## NH$_{3}$(ad) → NH$_{2}$(ad) + H(ad) on Cp/Ir(211) (Cp precoverage 1.6 × 10¹⁴ cm⁻²), lateral cell area: 1.82 nm²
optB88-vdW//rev-vdW-DF2 results
remark: the same calculation in rev-vdW-DF2 missed its lab check on clean surfaces' barriers; any barrier to entering the layer is left out
transition-state energy referenced to the vapor-phase reactant: -0.18 eV